Formula	Case	Theory	Ge-F distance at the transition state (a bond that the reaction forms) [Å]	Scissile Ge–F bond length in the transition structure [angstrom]	TS bond distance of the Ge–Ge bond cleaved in the reaction [angstrom]
(110) surface of germanium with every outermost atom terminated by a single fluorine atom	etch step (*Ge)GeF3 + *Ge-F → *Ge + *Ge + GeF4(g) (GeF4 leaving, with a neighbour's F; once the site has reacted with 2 F2), 1.36 nm² cell	r²SCAN+rVV10	1.87	2.03	3.30